DFT results

ordered Mg0.5Zn0.5O [Pmc2_1, no. 26], Pt_Mg, ordered alloy / DFT (r2SCAN) (remark: the spin is unsure) / local moment on the Pt atom (charge -1, in its PAW sphere): 0.57 μB